Computed values

AlHf2Si2 (space group Immm, orthorhombic) by HSEsol => calculated band gap 0.00 eV